First-principles data

Formula	Space group	System	Theory	Remark	Result
TaAs (tantalum monoarsenide)	I4<sub>1</sub>md	free-standing [110] nanowire (d = 0.43 nm), wire stoichiometry Ta<sub>2</sub>As<sub>2</sub>, 4 atoms in the 1D unit cell, temperature 300 K, axial current flow	PBEsol on rescaled r2SCAN geometries	not checked against measurements	conductance in the ballistic limit (Fermi energy shifted by -0.2 eV) 1.97 G₀; conductance in the ballistic limit (Fermi energy shifted by -0.1 eV) 1.93 G₀; conductance in the ballistic limit (Fermi energy shifted by +0.1 eV) 2.00 G₀; conductance in the ballistic limit (Fermi energy shifted by +0.2 eV) 2.00 G₀
amorphous InGaZnO_x (In/Ga/Zn molar ratio 4/1/1)	-	O atom (neighbours In at 2.13 Å (which has 5 O), In at 2.17 Å (6 O), In at 2.19 Å (5 O), In at 2.19 Å (6 O); 2.37 Å from the defect) at an O vacancy holding one H (charge +1; as H on metal; the missing O was bonded to 4 In; nearest metals In at 2.0 Å, In at 2.3 Å, In at 2.6 Å, In at 2.6 Å and In at 3.5 Å)	HSE06 ΔSCF on r2SCAN geometries	not checked against measurements; a learned potential made the glass; without the cell's charged background, about 0.2 eV higher per unit of positive charge	O 1s binding energy relative to the average for oxygen in the defect-free film 0.36 eV
C54 TiSi2	Fddd	O migration by the interstitial mechanism, path: the lowest for long-range travel along one line	GGA-PBEsol	a rival form or path lies close; not checked against measurements	minimum eigenvalue of ΔP<sub>ij</sub> = P<sub>ij</sub>(saddle) − ⟨P<sub>ij</sub>(ground state)⟩, averaged over orientations, P being the elastic dipole tensor (positive for expansion) -10.1 eV; intermediate principal value of the saddle-point elastic dipole tensor relative to the orientation-averaged ground state (positive = expansive) 1.7 eV; largest principal value of the saddle-point elastic dipole tensor relative to the orientationally averaged ground-state dipole tensor (positive for lattice expansion) 10.4 eV
ethylenediamine-assisted hydrolysis of the Si–O bond in the low-k organosilicate cluster model Si(CH<sub>3</sub>)<sub>3</sub>–OSiH<sub>3</sub> in aqueous solution	-	1 M etchant, 3 more waters treated explicitly, associative channel	ωB97M-V/C-PCM//B3LYP-D4	this method missed its lab check; the change with temperature is unreliable	log10 of the Eyring rate constant per bond (s⁻¹) at 80 °C and 1 M etchant -2.3
gaseous tantalum pentaiodide (TaI5)	-	Ta atom (bonded to 5 I), molecule in vacuo	RPBE ΔSCF on r2SCAN+rVV10 geometries	its lab check passed, but lacked some of these elements; its calibration, in a metal, may not carry over; less sure for a transition metal in a compound	Ta 4f7/2 ionization potential (IP, relative to vacuum, aligned to one experimental line) 31.73 eV
gaseous ZrCl2(NH2)2	-	name: diamidodichlorozirconium	ωB97M-V//ωB97X-D3(BJ)	-	cation energy change on optimisation from the neutral molecule's geometry -0.75 eV
a-InGaO (In:Ga = 1:2)	-	Ga atom (bonded to 5 O; to 4 O without the defect; 3.82 Å from the defect) at interstitial H (charge -1; as a hydroxyl; nearest metals Ga at 2.4 Å, In at 2.5 Å, In at 2.8 Å, Ga at 2.9 Å and Ga at 3.0 Å)	r²SCAN	not checked against measurements; a learned potential made the glass; it may ionize in a larger cell; metals trap two of the electrons, and in HSE06 such forms are almost never as stable as charge +1; without the cell's charged background, about 0.2 eV higher per unit of positive charge; with the core hole its sign may differ	initial-state Ga 1s core-level binding energy shift relative to the Ga average in the defect-free film -0.05 eV; Ga 1s binding energy shift in the initial-state approximation, relative to the same atom without the defect 0.01 eV
RuOF* → RuO* + F* on Ru(0001) precovered with 13.8 Zn/nm²	-	1.02 nm² of surface per periodic cell	RPBE//rev-vdW-DF2	the surface itself rearranges	activation barrier for the back reaction starting from separately adsorbed products 0.69 eV
Si(100)-(2×1), with one H on each dimer atom	-	Si atom (in C3H9Si; bonded to 3 C, and to Si of the surface) of the adsorbed product of the step Si-H* + SiMe3(NMe2) → Si-SiMe3* + HNMe2, coverage 0.85 per nm²	r2SCAN ΔSCF on r2SCAN+rVV10 geometries	its lab check passed, but had no case like this; the product may have lower forms	Si 2p3/2 XPS binding energy referred to the vacuum level of the surface before adsorption and calibrated to a single measured peak 104.50 eV; binding energy offset of the silicon 2p3/2 photoemission peak from the substrate's own peak 0.65 eV; Si 2p3/2 CLS in the initial-state approximation, relative to the substrate peak -0.40 eV; final-state term of ΔE<sub>B</sub>(Si 2p3/2) relative to the substrate peak 1.05 eV
bulk InAs (F-43m) in which 3.12% of the indium sites are occupied by silicon (impurity density 5.6×10²⁰ cm⁻³)	-	ordered doping with neutral centers, lattice parameters constrained to undoped r2SCAN+rVV10 values, excluding spin-orbit coupling	TASK on r2SCAN geometries	the same calculation in HSE06 missed its lab check	Burstein–Moss shift ΔE<sub>BM</sub> (undoped host, rigid bands, same electron concentration) 1.381 eV; electron optical mass (pristine host, rigid-band model, same carrier concentration) 0.263 m_0; unscreened ħω_p (undoped host, rigid bands, same electron concentration) 1.71 eV
substrate-free (001) film of beta-Ga<sub>2</sub>O<sub>3</sub> (C2/m) made up of 6 cationic layers	-	2×1 slab supercell, top and bottom each binding 2 NH<sub>3</sub> per 37 Å² cell, (hkl) in the 12.2 × 3.0 × 5.8 Å setting	r2SCAN+rVV10	not checked against measurements; sensitive to the arrangement of H	average bond length of NH<sub>2</sub> bonded to 1 cation on the surface with the lower vacuum level 1.89 Å; average Bader charge of NH<sub>2</sub> bonded to 1 cation on the surface with the lower vacuum level -0.54 e; average bond length d<sub>avg</sub> of O coordinated to 3 metal atoms at the surface with lower E<sub>vac</sub> 1.87 Å; ⟨q<sub>Bader</sub>⟩ of O bound to 3 cations at the lower-E<sub>vac</sub> surface -1.29 e; average bond length d<sub>avg</sub> of O coordinated to 4 metal atoms at the surface with lower E<sub>vac</sub> 2.01 Å; ⟨q<sub>Bader</sub>⟩ of O bound to 4 cations at the lower-E<sub>vac</sub> surface -1.32 e
interstitial H near the Al<sub>2</sub>O<sub>3</sub>/GaN(0001) interface	-	interface 1: amorphous Al<sub>2</sub>O<sub>3</sub> on the (0001) Ga-terminated face of GaN, site 3.7 Å into the Al<sub>2</sub>O<sub>3</sub>, bonded to 1 O at q = +1, to 2 Al at q = -1	HSE	one site in one model; one charge is only metastable; its depth differs with its charge; this method missed its lab check; includes rebonding	total mass-weighted displacement, +1/0 5.7 amu^½ Å
Ta (elemental tantalum)	Im-3m	under (112)[11-1] shear, all other stress components relaxed	RPBE	the structure may change to another form before the highest stress	shear force per unit deformed area at 28% shear strain 11.2 GPa; shear force per unit deformed area at 31.5% shear strain 12.1 GPa; shear force per unit deformed area at 35% shear strain 12.8 GPa; shear force per unit deformed area at 38.5% shear strain 13.2 GPa; shear force per unit deformed area at 42% shear strain 13.3 GPa; shear force per unit deformed area at 45.5% shear strain 12.9 GPa
CoCl<sub>2</sub>(10-14) surface with one added formula unit of CoCl<sub>2</sub>	-	added Co atom (originally bonded to 4 Cl) carrying 1 py (py = pyridine), simulation cell with a 1.49 nm² cross-section parallel to the surface	r2SCAN+rVV10	-	Bader charge of the Co atom 1.18 e; summed ligand Bader charge 0.14 e; outward atomic displacement of Co 0.55 Å; shortest bond distance from the Co atom to the surface 2.23 Å; N<sub>b</sub>(Co–surface), remaining 3
gaseous Rh(OH)	-	name: hydroxorhodium	ωB97M-V//ωB97X-D3(BJ)	a ground state's spin is unsure; spin-contaminated; not a one-electron transition, so may not be a spectrum's first strong band	energy change of the anion on relaxation from the neutral geometry -0.06 eV
layered hexagonal (held flat) AlN with Zn on 8.33% of the cation sites and Si on 8.33% of the cation sites	-	clamped to the wurtzite phase's (0001) plane at -3% biaxial strain, one quasi-random Al40Zn4Si4N48 cell	GGA-PBEsol	the same calculation in HSE06 missed its lab check	calculated E<sub>gap</sub> (counting any defect levels) 3.02 eV
pair of neutral S and Sb atoms in vacuum	-	lowest electronic state obtained, classical binary collision, repulsive part of the potential only, sulfur on antimony at rest, incident energy in the lab frame	scalar-relativistic r2SCAN	not checked against measurements	nuclear stopping cross section at 126 eV 180 eV Å²; nuclear stopping cross section at 379 eV 320 eV Å²; nuclear stopping cross section at 1263 eV 554 eV Å²; nuclear stopping cross section at 3790 eV 798 eV Å²
gaseous P(OH)3	-	name: trihydroxyphosphine	ωB97M-V without VV10//ωB97X-D3(BJ)	-	permanent electric dipole moment 1.79 D
alpha-quartz SiO2	P3221	Cu on Si's site, net spin 3 μB at charge 0 and 2 μB at charge -1	HISS	such values missed their lab check	vertical emission energy for radiative electron capture at charge state 0 5.68 eV; vertical optical ionization energy, electron to the conduction band, initial charge state -1 7.68 eV; vertical transition energy for radiative hole capture, initial charge state -1 1.29 eV; vertical excitation energy from the VBM to the defect level, initial charge state 0 3.30 eV
aqueous cleavage of the Si-O bond of Si(CH3)3-OSiH3 (a cluster model of a low-k organosilicate) by water (helped by F⁻)	-	3 more waters included explicitly, 1 mol dm⁻³ etchant, proceeds directly with no adduct	ωB97M-V/SMD//B3LYP-D4	this method missed its lab check; the change with temperature is unreliable	Gibbs free energy barrier at 80 °C (largest rise from the reactants or any preceding minimum) 125.2 kJ/mol; log10 of the Eyring rate constant per bond (s⁻¹) at 80 °C and 1 M etchant -5.7
Ti<sub>2</sub>InC	P6<sub>3</sub>/mmc	-	GGA-PBEsol	not checked against measurements	Fermi surface area (both spin channels included) 15.5 Å⁻²; average carrier speed at the Fermi level 5.06 ×10⁵ m/s; DOS at E<sub>F</sub> 0.293 states/(eV atom)
gaseous hexafluoroethane (C2F6)	-	F atom (bonded to C; one of 6 alike), isolated molecule	r2SCAN+rVV10	-	F–C bond length 1.33 Å
the gas-phase reaction Hf(iBu)(NMe2)3 → HfH(NMe2)3 + Me2C=CH2	-	-	transition-state theory on PBE0-D3(BJ)	not checked against measurements	decadic logarithm of k∞ in s⁻¹ at a temperature of 200 °C -1.6; decadic logarithm of k∞ in s⁻¹ at a temperature of 300 °C 1.0; decadic logarithm of k∞ in s⁻¹ at a temperature of 400 °C 2.8
near-interface oxygen vacancy at the Al<sub>2</sub>O<sub>3</sub>/In<sub>0.5</sub>Ga<sub>0.5</sub>As(001) interface with cation termination	-	0.1 Å into the In0.5Ga0.5As from interface 1, the upper cation-terminated (001) face of In0.5Ga0.5As against Al2O3, total charge +2, reaction: H in the O vacancy + H on a nearby anion → the vacancy + H2	HSE06 + transition-state theory with a kT/h prefactor	one path at one site in one model; not checked against measurements	decadic logarithm of the forward rate constant in 1/s, corrected for zero-point energy, at 125 °C -5.1; decadic logarithm of the forward rate constant in 1/s, corrected for zero-point energy, at 400 °C 2.5
ordered Hf<sub>0.5</sub>Zr<sub>0.5</sub>O<sub>2</sub>	Pc	missing Zr atom, total magnetic moment 1 μB for q = -1 and 0 μB for q = -2	HISS	-	offset ΔQ of the potential energy curve minima for charge states -1 and -2 2.77 amu^½ Å; maximum ionic displacement between the -1 and -2 charge states 0.25 Å
P21/c monoclinic HfO<sub>2</sub> doped with Si on 6.25% of cation sites, dopants filling adjacent cation planes in turn, planes normal to b of the polar phase	-	fully relaxed Hf<sub>30</sub>Si<sub>2</sub>O<sub>64</sub> supercell	r2SCAN+rVV10	-	average transverse effective charge Z*<sub>T</sub> of Si 4.24 e; average transverse effective charge Z*<sub>T</sub> of Hf 5.10 e; average transverse effective charge Z*<sub>T</sub> of O -2.52 e
4H-SiC(0001) slab with every top-layer silicon atom terminated by one OH group	-	reaction OH* + BuSH → SBu* + H2O (BuSH = butanethiol), supercell area 0.98 nm², p<sub>gas</sub> = 10 Pa	transition-state theory on HSE06-D3(BJ)//r2SCAN+rVV10	r2SCAN+rVV10 missed its lab check on sticking probabilities; a higher saddle may lie on the way; on the hexagonally stacked one of this polytype's two terraces	Arrhenius activation energy referenced to the adsorbed state at 250 °C 3.15 eV; lg(k/s⁻¹) for the reaction starting from the adsorbed state, 250 °C -19.8; log10 k<sub>r</sub> (reverse reaction, k<sub>r</sub> in s⁻¹) at 250 °C -10.4; log10 of the reactive sticking coefficient at 250 °C -32.8
product-side complex on the gas-phase ligand-exchange pathway from Zn(C<sub>2</sub>H<sub>5</sub>)<sub>2</sub> + BH<sub>3</sub> to ZnH(C<sub>2</sub>H<sub>5</sub>) + BH<sub>2</sub>CH<sub>2</sub>CH<sub>3</sub>	-	singlet state	ωB97X-D3(BJ)	-	r_B–C (bond formed during the reaction) 1.61 Å; Mayer bond order of the B–C bond formed in the reaction 1.09
tetragonal strontium titanium trioxide	I4/mcm	Cu-for-Ti substitution, charge -2, spin 1/2, about C1 symmetry, nucleus: O with 1 Ti at 1.81 Å, 1 Cu at 2.10 Å and 4 Sr at 2.59 to 2.87 Å, 2.1 Å from the atom with the most spin, mean of 2 alike	HSE	some of the distortion may be the host's own	oxygen-17 hyperfine interaction tensor eigenvalue closest to zero -4.69 MHz; principal component of A(¹⁷O) with the second-largest magnitude -4.71 MHz; largest-magnitude principal value of the ¹⁷O hyperfine tensor -12.3 MHz; core-polarisation term of the isotropic ¹⁷O HFCC 1.49 MHz
amorphous In-Zn oxide (In:Zn = 1:5)	-	Zn atom (neighbours O at 1.97, 2.00 and 2.11 Å; nearest metal Zn at 2.48 Å; 1.69 Å from the defect) at an O vacancy (charge +1; the missing O was bonded to 1 In and 3 Zn; nearest metals Zn at 1.7 Å, Zn at 2.3 Å, Zn at 2.4 Å, In at 2.6 Å and Zn at 3.3 Å)	r²SCAN	not checked against measurements; a learned potential made the glass; the isotropic part lacks core polarization; this form is never the stable one in HSE06	⁶⁷Zn isotropic hf coupling 252 MHz; smallest-magnitude ⁶⁷Zn A-tensor principal component 241 MHz; intermediate-magnitude ⁶⁷Zn A-tensor principal component 250 MHz; ⁶⁷Zn hyperfine coupling A<sub>zz</sub> (largest-magnitude principal value) 266 MHz
third TS of H<sub>2</sub>PO<sub>4</sub>⁻-induced Si–N bond scission in aqueous Si(NH<sub>2</sub>)<sub>3</sub>-NHSiH<sub>3</sub> (a molecular model of silicon nitride)	-	3 further explicit waters, etchant at 1 mol/L, associative path; at this point: Si-N breaks	B3LYP-D4/C-PCM	-	Si–N(leaving group) distance 2.704 Å; imaginary frequency magnitude 106 cm⁻¹
HfCp(NMe2)3 adsorbed on hydroxylated wurtzite ZnO(10-10), with 3.0 terminal OH, 3.0 bridging OH and 3.0 H2O per nm²	-	coverage 0.75 per nm², reacted: HfC11H24N3 (with H from the surface, on O)	r2SCAN+rVV10	not checked against measurements; other products may be lower	reactive adsorption energy E<sub>ads</sub> vs. gas-phase adsorbate (more negative = stronger binding) -1.50 eV